compound  space group  theory  lowest optical phonon frequency at Γ (imaginary shown as negative) [cm⁻¹]
W2TaBC  Pmc2_1, no. 26  PBEsol  70.63